CsRbSnI6 (P4/nmm, tetragonal) by PBEsol → formation energy per atom -1.1 eV per atom